transition-state theory with Eckart tunneling on PW6B95-D3(BJ)//ωB97X-D3(BJ) run on gas-phase addition Nb((CH3)3CN)(N(CH3)2)3 + HCl → Nb((CH3)3CNH)(N(CH3)2)3Cl (remark: not checked against measurements; overstated, as the saddle lies below the reactants; may be far slower at low pressure) finished: log10 of the high-pressure-limit rate constant (cm³ molecule⁻¹ s⁻¹) at 100 °C = -9.5, log10 of the high-pressure-limit rate constant (cm³ molecule⁻¹ s⁻¹) at 200 °C = -10.0, log10 of the high-pressure-limit rate constant (cm³ molecule⁻¹ s⁻¹) at 300 °C = -10.5, log10 of the high-pressure-limit rate constant (cm³ molecule⁻¹ s⁻¹) at 400 °C = -10.9
transition-state theory with Eckart tunneling on PW6B95-D3(BJ)//ωB97X-D3(BJ) run on the gas-phase ligand exchange SiH2I2 + AlH3 → SiH3I + AlH2I (remark: not checked against measurements; overstated, as the saddle lies below the reactants) finished: log10 of the high-pressure-limit rate constant (cm³ molecule⁻¹ s⁻¹) at 100 °C = -12.5, log10 of the high-pressure-limit rate constant (cm³ molecule⁻¹ s⁻¹) at 200 °C = -12.7, log10 of the high-pressure-limit rate constant (cm³ molecule⁻¹ s⁻¹) at 300 °C = -12.8, log10 of the high-pressure-limit rate constant (cm³ molecule⁻¹ s⁻¹) at 400 °C = -12.8
transition-state theory with Eckart tunneling on r2SCAN-D4//ωB97X-D3(BJ) run on ligand-exchange pathway from MoF₆ + Al(CH₃)₂Cl to MoClF₅ + Al(CH₃)₂F in the gas phase (remark: not checked against measurements) finished: log10 of the high-pressure-limit rate constant (cm³ molecule⁻¹ s⁻¹) at 100 °C = -16.4, log10 of the high-pressure-limit rate constant (cm³ molecule⁻¹ s⁻¹) at 200 °C = -16.0, log10 of the high-pressure-limit rate constant (cm³ molecule⁻¹ s⁻¹) at 300 °C = -15.7, log10 of the high-pressure-limit rate constant (cm³ molecule⁻¹ s⁻¹) at 400 °C = -15.5
transition-state theory with Eckart tunneling on PBE0-D3(BJ)//ωB97X-D3(BJ) run on the gas-phase reaction Mo(CO)5 + Si(OH)2(OSiH3)2 → MoH(OSi(OH)(OSiH3)2)(CO)5, second reactant: a molecular model of a geminal silanol; surface modeled: silica (remark: not checked against measurements) finished: log10 of the high-pressure-limit rate constant (cm³ molecule⁻¹ s⁻¹) at 100 °C = -25.9, log10 of the high-pressure-limit rate constant (cm³ molecule⁻¹ s⁻¹) at 200 °C = -23.9, log10 of the high-pressure-limit rate constant (cm³ molecule⁻¹ s⁻¹) at 300 °C = -22.6, log10 of the high-pressure-limit rate constant (cm³ molecule⁻¹ s⁻¹) at 400 °C = -21.6
transition-state theory with Eckart tunneling on PW6B95-D3(BJ)//ωB97X-D3(BJ) (ωB97X-V for some structures) run on the gas-phase reaction MoOF4 + C6H5OH → Mo(OC6H5)(OH)F4, second reactant: a molecular model of a phenolic hydroxyl; surface modeled: an oxidised carbon mask, or a resist (remark: not checked against measurements) finished: log10 of the high-pressure-limit rate constant (cm³ molecule⁻¹ s⁻¹) at 100 °C = -27.4, log10 of the high-pressure-limit rate constant (cm³ molecule⁻¹ s⁻¹) at 200 °C = -24.9, log10 of the high-pressure-limit rate constant (cm³ molecule⁻¹ s⁻¹) at 300 °C = -23.2, log10 of the high-pressure-limit rate constant (cm³ molecule⁻¹ s⁻¹) at 400 °C = -22.0
transition-state theory with Eckart tunneling on r2SCAN-D4//ωB97X-D3(BJ) run on the gas-phase ligand exchange MoO2Cl2 + AlH(CH3)2 → MoH(O)2Cl + Al(CH3)2Cl (remark: not checked against measurements; in ωB97M-V at 300 °C it's limited by collisions, so only an upper bound; overstated, as the saddle lies below the reactants) finished: log10 of the high-pressure-limit rate constant (cm³ molecule⁻¹ s⁻¹) at 100 °C = -9.5, log10 of the high-pressure-limit rate constant (cm³ molecule⁻¹ s⁻¹) at 200 °C = -9.4, log10 of the high-pressure-limit rate constant (cm³ molecule⁻¹ s⁻¹) at 300 °C = -9.4, log10 of the high-pressure-limit rate constant (cm³ molecule⁻¹ s⁻¹) at 400 °C = -9.6
transition-state theory with Eckart tunneling on ωB97M-V//ωB97X-D3(BJ) (ωB97X-V for some structures) run on gas-phase reaction MoOCl4 + SiH(OSiH3)3 → MoO(Si(OSiH3)3)Cl3 + HCl, second reactant: a molecular model of a hydride; surface modeled: silica (remark: not checked against measurements) finished: log10 of the high-pressure-limit rate constant (cm³ molecule⁻¹ s⁻¹) at 100 °C = -30.0, log10 of the high-pressure-limit rate constant (cm³ molecule⁻¹ s⁻¹) at 200 °C = -26.8, log10 of the high-pressure-limit rate constant (cm³ molecule⁻¹ s⁻¹) at 300 °C = -24.7, log10 of the high-pressure-limit rate constant (cm³ molecule⁻¹ s⁻¹) at 400 °C = -23.2
transition-state theory with Eckart tunneling on CCSD(T)//ωB97X-D3(BJ) run on the gas-phase protolysis MoO2I2 + CH3OH → MoO2(CH3O)I + HI (remark: the same calculation in ωB97M-V missed its lab check on rates; its basis overbinds saddles with such heavy atoms, so the barrier is probably too low) finished: log10 of the high-pressure-limit rate constant (cm³ molecule⁻¹ s⁻¹) at 100 °C = -20.3, log10 of the high-pressure-limit rate constant (cm³ molecule⁻¹ s⁻¹) at 200 °C = -19.1, log10 of the high-pressure-limit rate constant (cm³ molecule⁻¹ s⁻¹) at 300 °C = -18.2, log10 of the high-pressure-limit rate constant (cm³ molecule⁻¹ s⁻¹) at 400 °C = -17.6